{"compound": "AgYSe2", "space_group": "P2_12_12_1", "method": "r2SCAN", "isochoric specific heat at 298 K [J/(g K)]": 0.272}